crystal & symmetry & system & theory & remark & result \\
\hline
CuCr2Se4 & Fd-3m & (210) surface & DFT (r2SCAN) & - & surface energy σ 0.8 J/m^2 \\
SmZnGa & P6$_3$/mmc & - & DFT (r2SCAN) & - & enthalpy of formation -0.6 eV/atom \\
GAG garnet & - & F interstitial & DFT (r2SCAN) & with the framework broken & E$_b$ of one added F atom -0.48 eV \\
Sb3TeSe6 & P21/m & (001) surface & r2SCAN+rVV10 & perhaps lowered by a distortion & surface energy σ 0.2 J/m^2 \\
La$_7$TmNb$_{24}$O$_{72}$ & Cm & non-spin-polarized & DFT (r2SCAN) & - & enthalpy of formation -3.1 eV/atom \\
Pd2AgBi & Fm-3m & interstitial H & DFT (r2SCAN) & - & E$_b$ of one added H atom -0.56 eV; V(host + one H atom) − V(host) 6.1 Å3; change in total magnetization of the cell upon insertion of one H atom 0.00 μ_B \\
skippenite (Bi2TeSe2) & R-3m & - & r2SCAN+D4 & - & modulus of rigidity 18 GPa; Young's modulus of elasticity 45 GPa \\
Rb$_2$MgCl$_4$ & I4/mmm & - & r2SCAN+rVV10 & - & average volume per atom 28 Å³ per atom \\